Computed values

Calculations on tetragonal Ba₃CrO₅ in No. 140 with r2SCAN linear response yield a magnon bandwidth from linear-response theory of 3 meV, a θ_CW (linear response) of -3 K, a linear-response magnon speed of 1.44 km/s and a linear-response MFA antiferromagnetic transition temperature T_N of 9.0 K.